At the HSE06 hybrid DFT level, a vacancy–aluminum defect pair (v_{Ga}–Al_{Ga}) in β-gallium oxide (space group C2/m) (charge -1, spin 1, on the Ga site with 4 O at a mean 1.84 Å and the Ga site with 4 O at a mean 1.84 Å, about C2h symmetry, nucleus: Ga with 6 O at 1.92 to 2.09 Å, 1.97 Å from the atom with the most spin, mean of 4 alike) (remark: the isotropic part lacks core polarization) shows an isotropic ⁶⁹Ga hyperfine coupling a of -43.3 MHz and an axial ⁶⁹Ga hyperfine coupling b (A∥ = a + 2b) of -0.21 MHz.